amorphous SiO2 with 4.1 F per nm², ligand transfer F* + SiCl3(CH3) → Cl* + SiFCl2(CH3), which hands Cl to a top Si atom (originally bonded to 3 O and 1 F), 1.45 nm² cell by ωB97M-V//r2SCAN+rVV10 with a CCSD(T) cluster correction (remark: not checked against measurements; one patch of a glass that a learned potential made; the surface is metastable, as it has a lower form) => pre-reaction adsorption energy, negative for a bound state -0.53 eV, ΔE (separated reactants → separated products) 0.07 eV, energy of reaction from the isolated reactants to the adsorbed products, without desorption -0.23 eV, E_des of the gaseous product 0.30 eV